When the reaction RhCp(CO)2(g) + 23/6 O3(g) → Rh(s) + 2/3 CpH(g) + 5/3 CO2(g) + 2 CO(g) + 23/6 O2(g) + 1/2 H2O(g) is calculated with r2SCAN+rVV10//rev-vdW-DF2 (remark: this method missed its lab check, putting depositions too far uphill), the reaction energy (electronic) is -13.36 eV, the ΔG at 200 °C with each gas at 1 bar is -15.99 eV, the ΔG at 300 °C with each gas at 1 bar is -16.53 eV and the ΔG at 400 °C with each gas at 1 bar is -17.06 eV.